DFT results

transition-state theory on rev-vdW-DF2//r2SCAN+rVV10 predicts that the reaction O-[C4H12NSi]* + Ru(EtCp)(NC4H4) → O-Ru(NC4H4)* + [C4H12NSi]EtCp (Ru(EtCp)(NC4H4) = (ethylcyclopentadienyl)(pyrrolyl)ruthenium) at a full inhibitor layer of bis(dimethylamino)dimethylsilane (bound by SiMe2(NMe2)2 + H* → SiC4H12N* + C2H7N; 2.1 per nm²), less one molecule per cell, on amorphous SiO2 with 4.1 OH per nm² (1.45 nm² cell, gas at 10 Pa) (remark: not checked against measurements; from a constrained structure, not a true saddle; one patch of a glass that a learned potential made; the final products' energy is unknown; the reference layer relaxed to a lower form; the slab has a lower form; with estimated vibrations) has a log10 of the net rate per site in s⁻¹ at 150 °C, ignoring competing reactions of -49.2, a log10 of the net rate per site in s⁻¹ at 250 °C, ignoring competing reactions of -40.2 and a log10 of the net rate per site in s⁻¹ at 350 °C, ignoring competing reactions of -34.1.
transition-state theory on optB88-vdW//r2SCAN+rVV10 gives the reaction [C11H19O2]* + HfCl4 → Cl* + [C11H19O2]HfCl3 at a full inhibitor layer of 2,2,6,6-tetramethyl-3,5-heptanedione (enol) (bound by Hthd + NH2* → C11H19O2* + NH3; 1.7 per nm²), less one molecule per cell, on amorphous Si3N4 with 4.3 NH2 and 4.3 NH per nm² (1.16 nm² cell, gas at 10 Pa) (remark: not checked against measurements; its edge-sharing tetrahedra may be unusually reactive; one patch of a glass that a learned potential made; the reference layer relaxed to a lower form; the slab has a lower form; with estimated vibrations) a log10 of the net rate per site in s⁻¹ at 150 °C, ignoring competing reactions of -17.1, a log10 of the net rate per site in s⁻¹ at 250 °C, ignoring competing reactions of -11.3 and a log10 of the net rate per site in s⁻¹ at 350 °C, ignoring competing reactions of -7.4.
transition-state theory on optB88-vdW//r2SCAN+rVV10 gives the reaction [C6H6N]* + MoCl5 → Cl* + [C6H6N]MoCl4 at a full inhibitor layer of aniline (bound by aniline + OH* → C6H6N* + H2O; 4.2 per nm²) on amorphous HfO$_2$ surface bearing 6.7 OH groups per nm² (1.19 nm² supercell, gas pressure 10 Pa) (remark: not checked against measurements; from a constrained structure, not a true saddle; one patch of a glass that a learned potential made; the adsorbed precursor is ionized, so this holds only at about one per cell; the separated products may be too high; with estimated vibrations) a log10 of the net rate per site in s⁻¹ at 250 °C, ignoring competing reactions of -4.5, a log10 of the net rate per site in s⁻¹ at 400 °C, ignoring competing reactions of -3.9 and a log10 of the net rate per site in s⁻¹ at 550 °C, ignoring competing reactions of -3.5.
transition-state theory on optB88-vdW//r2SCAN+rVV10 predicts that the reaction Hf(NMe2)4 → Hf(NMe2)3* + NMe2* (Hf(NMe2)4 = tetrakis(dimethylamido)hafnium) at a full inhibitor layer of butanethiol (bound by BuSH → C4H9S* + ½ H2; 5.7 per nm²), less one molecule per cell, on clean (0001) facet of Ru (1.57 nm² supercell, gas pressure 10 Pa) (remark: not checked against measurements; from a constrained structure, not a true saddle; the final products' energy is unknown; with estimated vibrations) has a log10 of the net rate per site in s⁻¹ at 150 °C, ignoring competing reactions of -55.8, a log10 of the net rate per site in s⁻¹ at 250 °C, ignoring competing reactions of -46.4 and a log10 of the net rate per site in s⁻¹ at 350 °C, ignoring competing reactions of -40.0.